Crystal & Space group & Method & Theoretical density [g/cm3] & E$_{coh}$ [eV per atom] \\
\hline
rhombohedral O4 Pa1 Y1 & R$\bar{3}$m & r2SCAN & 8.02 & 7.58 \\